BaScAgS2Se in Cmcm by PBEsol => CBM effective mass 0.91 mₑ
Mg2TiO4 in P4122, V substituting for Mg (6-fold site), 1 in 8 by r2SCAN+D3(BJ) => cell spin magnetic moment 3 μB, largest atomic spin magnetic moment 1.999 μB
Hf5 In8 Y1 in Cmmm, near configuration by r2SCAN (remark: doubtful: the result may have an error that comes from the set-up or the analysis) => pair interaction energy E_int (negative values indicate attraction) -0.200 eV
Ag1 Sc1 Sr1 Te3 in P2_1/m, point defect Cu_Ag, 1 in every 4 substituted by HISS => computed largest energy gap near the Fermi level 1.301 eV, computed HOMO-LUMO gap 1.301 eV
Ba1 Ir2 in P4_332, point defect O_i^{0}, 24-atom simulation cell by r2SCAN => density of states N(E) averaged over approximately EF ± 0.4 eV 0.562 states/eV per atom
Co1 Ni1 Pt4 in P4/mmm by r2SCAN => bulk modulus 242 GPa
Ba2PbF6 in Immm, (001) surface, 12.8 Å film by HISS => VBM depth below vacuum 6.70 eV
Np1 Pt1(010) slab in Cmcm, d_slab = 5.1 Å by PBEsol+SOC (remark: doubtful: differences from other cells or methods may come from unequal k-meshes, smearings or other settings) => magnetization M 1.85 μB per atom